Computed values

Q: What does HSE06 on r2SCAN geometries give for an O atom (bonded to 3 In; 3.59 Å from the defect) at an O vacancy holding one H (charge +1; as H on metal; the missing O was bonded to 2 In, 1 Ga and 1 Zn; nearest metals Ga at 1.8 Å, Zn at 2.3 Å, In at 2.6 Å, In at 2.9 Å and In at 3.1 Å) in a-InGaZnO (In:Ga:Zn = 3:1:1) (remark: such values missed their lab check; a learned potential made the glass)?
A: The quadrupole coupling C_Q of ¹⁷O is 4.50 MHz.